Calculated properties

At the MACE-MPA-0 (machine-learned potential) level, Mg₂CdZnO₄ [Amm2, no. 38] shows a frequency of the lowest Γ-point optical mode (negative values denote imaginary frequencies) of 51.07 cm^-1. According to SevenNet-0 (machine-learned potential), NbMoCN [P3m1, no. 156] has a frequency of the lowest Γ-point optical mode (negative values denote imaginary frequencies) of 71.28 cm^-1. According to PBE+D3(BJ), Pt₂SSe₂Te [P3m1, no. 156] has a frequency of the lowest Γ-point optical mode (negative values denote imaginary frequencies) of 45.30 cm^-1. According to MACE-MPA-0 (machine-learned potential), PtPdSi₂ [P2₁/m, no. 11] has a frequency of the lowest Γ-point optical mode (negative values denote imaginary frequencies) of 50.43 cm^-1. At the MACE-MPA-0 (machine-learned potential) level, Ag₂Ni₃Sn₂ [C2/m, no. 12] shows a frequency of the lowest Γ-point optical mode (negative values denote imaginary frequencies) of 50.93 cm^-1. At the SevenNet-0 (machine-learned potential) level, HfZr2N3 [P-3m1] shows a frequency of the lowest Γ-point optical mode (negative values denote imaginary frequencies) of 96.30 cm^-1. According to PET-MAD-S 1.6 (machine-learned potential), In2CTe [R3m] has a frequency of the lowest Γ-point optical mode (negative values denote imaginary frequencies) of 61.04 cm^-1. According to GGA-PBEsol, ordered AlAs₀.₅Sb₀.₅ [P3m1, no. 156] has a frequency of the lowest Γ-point optical mode (negative values denote imaginary frequencies) of 51.81 cm^-1. At the GGA-PBEsol level, TaSiC₂ [R3m, no. 160] shows a frequency of the lowest Γ-point optical mode (negative values denote imaginary frequencies) of 137.1 cm^-1. At the GGA-PBEsol level, CrNi₃ [P-6m2, no. 187] shows a frequency of the lowest Γ-point optical mode (negative values denote imaginary frequencies) of 102.6 cm^-1. At the PET-OMat-S (machine-learned potential) level, RuNiSi₄ [P4/mmm, no. 123] shows a frequency of the lowest Γ-point optical mode (negative values denote imaginary frequencies) of 125.9 cm^-1. At the PBE+D3(BJ) level, ordered Sb₂Se₁.₅Te₁.₅ [Pmn2₁, no. 31] shows a frequency of the lowest Γ-point optical mode (negative values denote imaginary frequencies) of 14.79 cm^-1. According to GGA-PBEsol, ordered InBr₀.₅I₀.₅ [Amm2, no. 38] has a frequency of the lowest Γ-point optical mode (negative values denote imaginary frequencies) of 13.01 cm^-1. According to PET-OMAD-S (machine-learned potential), Li₂AgCd [F-43m, no. 216] has a frequency of the lowest Γ-point optical mode (negative values denote imaginary frequencies) of 122.8 cm^-1. According to PET-OMAD-S (machine-learned potential), NbAsP [C2/m, no. 12] has a frequency of the lowest Γ-point optical mode (negative values denote imaginary frequencies) of 137.8 cm^-1. According to SevenNet-l3i5 (machine-learned potential), Mo3CrN4 [P-6m2] has a frequency of the lowest Γ-point optical mode (negative values denote imaginary frequencies) of -88.64 cm^-1. According to PBE+D3(BJ), Zn₂PBr [R3m, no. 160] has a frequency of the lowest Γ-point optical mode (negative values denote imaginary frequencies) of 48.99 cm^-1. According to PET-MAD-S 1.6 (machine-learned potential), Bi₃SbSeTe₅ [Cm, no. 8] has a frequency of the lowest Γ-point optical mode (negative values denote imaginary frequencies) of 35.92 cm^-1. At the GGA-PBEsol level, MgCd₃S₂Te₂ [R3m, no. 160] shows a frequency of the lowest Γ-point optical mode (negative values denote imaginary frequencies) of 22.47 cm^-1. At the PET-OMat-S+D3(BJ) (machine-learned potential) level, Hf₂ZrS₅Se [Cm, no. 8] shows a frequency of the lowest Γ-point optical mode (negative values denote imaginary frequencies) of 59.20 cm^-1. According to GGA-PBEsol, SrZn₂Si₂ [Imm2, no. 44] has a frequency of the lowest Γ-point optical mode (negative values denote imaginary frequencies) of 55.14 cm^-1. According to GGA-PBEsol, FeTeS [Pmn2₁, no. 31] has a frequency of the lowest Γ-point optical mode (negative values denote imaginary frequencies) of 126.8 cm^-1. According to EAM (force field), TaW₃ [Cmmm, no. 65] has a frequency of the lowest Γ-point optical mode (negative values denote imaginary frequencies) of 78.12 cm^-1. At the GGA-PBE level, Be₃ZnO₄ [Amm2, no. 38] shows a frequency of the lowest Γ-point optical mode (negative values denote imaginary frequencies) of 109.7 cm^-1 and an ε∞ (isotropic average) of 3.331. According to PBE+D3(BJ), Sn4S5Se3 [P3m1] has a frequency of the lowest Γ-point optical mode (negative values denote imaginary frequencies) of 64.96 cm^-1. According to PET-MAD-S 1.6 (machine-learned potential), Ta₂NbSi₆ [C222, no. 21] has a frequency of the lowest Γ-point optical mode (negative values denote imaginary frequencies) of 128.6 cm^-1. At the GGA-PBE level, YScInN₃ [P3m1, no. 156] shows a frequency of the lowest Γ-point optical mode (negative values denote imaginary frequencies) of 98.05 cm^-1. According to GGA-PBEsol, CdZn4S5 [R3m] has a frequency of the lowest Γ-point optical mode (negative values denote imaginary frequencies) of 38.68 cm^-1. According to SevenNet-0 (machine-learned potential), Sc₂In₂AlN₅ [Imm2, no. 44] has a frequency of the lowest Γ-point optical mode (negative values denote imaginary frequencies) of -237.6 cm^-1. At the PET-OMAD-S (machine-learned potential) level, TiMoAl₆ [C2/m, no. 12] shows a frequency of the lowest Γ-point optical mode (negative values denote imaginary frequencies) of 163.5 cm^-1. At the MACE-MPA-0 (machine-learned potential) level, Hf₃Zr₂TiN₆ [C2/m, no. 12] shows a frequency of the lowest Γ-point optical mode (negative values denote imaginary frequencies) of 98.27 cm^-1. According to MACE-MPA-0+D3(BJ) (machine-learned potential), Bi₄Sb₂Te₉ [C2/m, no. 12] has a frequency of the lowest Γ-point optical mode (negative values denote imaginary frequencies) of 38.05 cm^-1.